Calculations on hexagonal ordered Ca2NCl0.5I0.5 (P-6m2) (uniaxially strained by -2% along [11-20]) with PET-OMat-S (machine-learned potential) yield a V/N of 21.0 Å³ per atom.